Calculated properties

1. AgCd2AlO4(110) surface (I-42m): r²SCAN E_surf 1.2 J m-2
2. MnBe16Sn7Ge8As32 (P-4): r²SCAN bulk modulus 72 GPa
3. LaB2O4F (Pbca): HSE06 calculated band gap 7.7 eV
4. Rh2NbIn(112) surface (I4/mmm): r2SCAN+rVV10 workfunction 4.5 eV
5. SrCuBi (P63/mmc), (0001) surface: RPBE (remark: on (0001), next to Cu and Sr) ΔE‡(O2* dissociation, RPBE) 0.52 eV, O2 dissociation TS energy (RPBE) -3.106 eV
6. Cu2CdSiTeSe3 (Cm): r²SCAN density 5.53 g/cm3, ΔE vs. competing phases 21 meV/atom, cohesive energy of the solid 3.32 eV/atom
7. BaSrTa2O7 (Cmcm): HSE06 calculated band gap 4.4 eV
8. BaZrTeO6 (P-31c): r²SCAN volume per atom 16 Å^3/atom
9. Mn15Ni16Zn (Fm-3m): r²SCAN shear modulus 75 GPa, Young's modulus 194 GPa
10. Ta2VSe6 (C2/m): r2SCAN+rVV10 density 7.14 g/cm3, ΔE vs. competing phases -9 meV/atom, cohesive energy of the solid 5.14 eV/atom, D(EF) 0.21 per eV per atom
11. ordered Hf0.5Zr0.5Zn (Fm-3m): r²SCAN volume per atom 18 Å^3/atom
12. Ni3Sn-type UPt3: r²SCAN density 19.17 g/cm3, ΔE vs. competing phases -67 meV/atom, cohesive energy of the solid 6.51 eV/atom, D(EF) 1.11 per eV per atom [experiment: density = 19.43 g/cm³ (DO19 type, X-ray density, X-ray diffraction)]